DFT results

Crystal & Method & Remark & Result \\
\hline
pyrochlore Bi₂Ir₂O₇(100) on an orthorhombic Ag₂BaSnSe₄(001) substrate & r2SCAN+rVV10 & this method failed a lab check: work of separation & work of separation per unit area 0.838 J/m² \\
F-43m GaN(110) on Pnma GeSe(100) & r2SCAN+rVV10 & - & work of separation per unit area 1.01 J/m²; smallest cross-interface atomic separation 2.07 Å; interfacial dipole energy 0.118 eV \\
InAs–InSb$_{0.25}$As$_{0.75}$ heterointerface (substrate: InAs(001)) & HSE06 + spin-orbit coupling & - & band offset CBM(InAs$_{0.75}$Sb$_{0.25}$) − CBM(InAs) 0.0663 eV; band offset VBM(InAs) − VBM(InAs$_{0.75}$Sb$_{0.25}$) -0.304 eV; calculated bandgap of InAs 0.300 eV; calculated bandgap of InSb0.25As0.75 0.0625 eV \\
hexagonal HfB$_{2}$(10$\bar{1}$1)/B1 MgO(100) interface & r2SCAN+rVV10 with HSE06 band edges & this method failed a lab check: a barrier's change between two metals on one substrate & barrier height Φ$_{Bn}$ 2.94 eV; barrier height Φ$_{Bp}$ 3.75 eV \\
ScOBr/GeS bilayer & r2SCAN+rVV10 with HSE06 band edges & - & band offset CBM(ScOBr) − CBM(GeS) -0.223 eV \\
cubic MgS(100)/tetragonal SnO$_{2}$(100) stack & r2SCAN+rVV10 with HSE06 band edges & - & band offset VBM(MgS) − VBM(SnO$_{2}$) 2.74 eV; band offset CBM(MgS) − CBM(SnO$_{2}$) 3.72 eV \\
Zn$_{0.5625}$Mg$_{0.4375}$S$_{0.6875}$Se$_{0.3125}$–Sn$_{0.125}$Ge$_{0.875}$ heterointerface (substrate: In$_{0.5}$Al$_{0.5}$P(110)) & HSE06 + spin-orbit coupling & - & band offset VBM(Zn$_{0.5625}$Mg$_{0.4375}$S$_{0.6875}$Se$_{0.3125}$) − VBM(Ge$_{0.875}$Sn$_{0.125}$) -2.53 eV; calculated bandgap of Zn$_{0.5625}$Mg$_{0.4375}$S$_{0.6875}$Se$_{0.3125}$ 3.13 eV; calculated bandgap of Sn0.125Ge0.875 0.320 eV \\
P-3m1 Zr5Te6(11-20) on R-3m GeSb2Te4(0001) & r2SCAN+rVV10 & this method failed a lab check: work of separation & work of separation per unit area 0.669 J/m² \\